compound & system & method & remark & result \\
\hline
(101) surface of α-cristobalite SiO$_2$ with 4.9 Q³ silanols/nm² & band of the torsion of OH bonded to Si (one mode per cell) at the reacting site after the step O-HfCl3* + N2H4 → O-HfCl2(NHNH2)* + HCl (earlier: HfCl4 binds at O-H and loses Cl as HCl), computational cell 1.6 nm² in area & DFT (PBEsol) & not checked against measurements; the product may have lower forms; rough, from few k-points & absolute IR intensity A per cell (E ∥ surface, both directions summed) 96 km/mol \\
a-InGaZnO$_4$ at a low density of 5.24 g/cm³ & In atom (bonded to 5 O; 3.59 Å from the defect) at an O vacancy holding two H (charge 0; as two H on metals; the missing O was bonded to 2 In and 2 Zn; nearest metals Zn at 2.1 Å, In at 2.2 Å, Zn at 2.6 Å, In at 3.2 Å and Ga at 3.4 Å) & r2SCAN meta-GGA & not checked against measurements; a learned potential made the glass; includes a lasting rearrangement of the glass; with the core hole its sign may differ & initial-state indium 1s core-electron binding energy minus its mean value in the film without defects -0.18 eV; initial-state contribution to the In 1s binding energy shift, referenced to the same atom with no defect present -0.03 eV \\
H_fcc/Ru(0001) at θ_H = 1 & Br atom (bonded to 3 Ru of the surface) of adsorbed atomic Br, surface coverage 0.99 nm⁻² & r²SCAN ΔSCF on r²SCAN+rVV10 geometries & not checked against measurements; a bond of the surface opens & ΔBE(Br 3d5/2) vs. Br bonded to H in HBr(g) (adsorbate-free surface work function Φ added) -3.41 eV; Br 3d5/2 XPS shift due to initial-state effects, relative to H-bound Br in HBr vapor, after adding the work function of the surface without adsorbate 0.78 eV; final-state contribution to the Br 3d5/2 core-level shift relative to Br bonded to H in gas-phase HBr, with the work function of the adsorbate-free surface added -4.19 eV \\
monoclinic HfO$_2$ & fluorine at an interstitial site adjacent to a nitrogen-on-oxygen substitution, charge -1, spin 1/2, on the O site with 3 Hf at a mean 2.08 Å, about C1 symmetry, nucleus: Hf with 6 O at 2.07 to 2.31 Å, 1 N at 2.10 Å and 1 F at 2.25 Å, 2.1 Å from the atom with the most spin & PBEsol on HSE06 geometries & this charge is never the stable one; the isotropic part lacks core polarization & A$_{iso}$(¹⁷⁷Hf) 4.49 MHz; axial part (A∥ − A$_{iso}$)/2 of the ¹⁷⁷Hf hyperfine tensor 2.26 MHz \\